First-principles data

| crystal | case | functional | Bader charge on the adsorbate (net, positive for electron loss) [e] | adsorption-induced vacuum level shift [eV] |
|---|---|---|---|---|
| W(NtBu)2(NMe2)2 adsorbed on bare GaAs(110) | adsorbed as the whole molecule, 0.55 per square nanometre | r2SCAN+rVV10 | 0.08 | -1.00 |